Calculations on MgAl3NOF12 (space group R3m) with r2SCAN+rVV10 yield a calculated density of 2.56 g cm⁻³, a formation energy with respect to competing phases of 19 meV per atom and a cohesion energy of 5.06 eV atom⁻¹.